{"formula": "the reaction HI* → H* + I* on Ru(0001)", "xc": "rev-vdW-DF2", "remark": "not checked against measurements", "surface reaction energy ΔE, each adsorbate in its own cell [eV]": -2.42}
{"formula": "gaseous B(tBu)Cl2", "case": "name: (tert-butyl)dichloroborane", "xc": "ωB97M-V without VV10//ωB97X-D3(BJ)", "dipole moment μ [D]": 1.43}